{"formula": "CaMgTe2", "sg": "P3m1, No. 156", "case": "(11-20)-oriented surface, 7.1 Å thick film", "xc": "PET-OMAD-S (machine-learned potential)", "surface energy [J/m²]": 0.3}
{"formula": "Ru2CuAl6", "sg": "C2/m", "case": "(100) surface, 16.7 Å film", "xc": "r²SCAN", "work function [eV]": 4.0}
{"formula": "Ru2Al3", "sg": "I4/mmm, No. 139", "case": "(001)-oriented surface, 7.1 Å thick film", "xc": "r²SCAN", "calculated band gap [eV]": 0.0}
{"formula": "tantalum disilicide", "case": "(0001)-oriented film, film thickness ~9 Å", "xc": "GGA-PBE", "lattice constant a [Å]": 4.807, "lattice constant b [Å]": 8.326, "mean distance to the nearest neighbour [Å]": 2.602, "height between the outermost atoms [Å]": 6.791}
{"formula": "rock-salt lead monotelluride", "sg": "Fm-3m, No. 225", "case": "(001)-oriented surface, 9.7 Å thick film", "xc": "GGA-PBEsol", "surface energy [J/m²]": 0.3}
{"formula": "Al2PAs", "sg": "R3m", "case": "(11-20) surface, 7.9 Å film", "xc": "GGA-PBE", "electron affinity [eV]": 4.3}
{"formula": "TiCoCu2", "sg": "Pmmm", "case": "(110) surface, 4.3 Å film", "xc": "GGA-PBE", "mean distance to the nearest neighbour [Å]": 2.409, "distance between the film's outermost nuclei [Å]": 2.318, "shortest distance between two atoms [Å]": 2.342}
{"formula": "CsSnI2Cl", "sg": "P4/mmm, No. 123", "xc": "revTPSS", "hole mass (harmonic mean over directions) [m_e]": 0.054}
{"formula": "ordered BiSbSe0.5Te2.5", "case": "Sn_Sb center in a sheet, substituted fraction x = 1/4", "xc": "PBEsol+D3(BJ)", "remark": "doubtful", "calculated widest gap near the Fermi level [eV]": 0.389}
{"formula": "CoNiCu2", "sg": "I-4m2, No. 119", "xc": "RPBE", "density of states within about 0.4 eV of the Fermi level [states/eV per atom]": 1.074, "spin polarisation near the Fermi level [%]": -68.01, "largest spin moment on one atom [μB]": 1.562}
{"formula": "ScTlS2", "sg": "P6_3/mmc, No. 194", "case": "(11-20)-oriented surface, 9.5 Å thick film", "xc": "HSE", "ionization energy [eV]": 4.6}
{"formula": "RuNiSi2", "sg": "Pmn2_1, No. 31", "case": "(010)-oriented surface, 5.5 Å thick film", "xc": "r²SCAN", "mean distance to the nearest neighbour [Å]": 2.315, "distance between the film's outermost nuclei [Å]": 4.461, "shortest distance between two atoms [Å]": 2.281}